Task: estimate the r2SCAN result for Br(Se) (site 1 of 2) in monoclinic Li2BaSiSSe3 (Cm) (site fraction 1/12).
Answer: energy of substitution 1.01 eV

Task: estimate the GAM result for a (100)-oriented surface of orthorhombic AgSn5 (Cmmm) (5.0 Å thick layer).
Answer: computed VBM–CBM gap 0.00 eV